| Formula | Space group | Functional | min. optical phonon freq. at Γ (imag. as negative) [cm^-1] | Basal-plane ρ$_{e}$-ph at 300 K [μΩ-cm] | Phonon-limited resistivity along the c axis at 300 K [μΩ-cm] | Electron-phonon coupling constant λ | Electron MFP at 300 K [nm] |
|---|---|---|---|---|---|---|---|
| PtIrW$_{2}$ | I4/mmm, No. 139 | DFT (PBEsol) | 104.7 | 11.83 | 23.34 | 0.642 | 8.400 |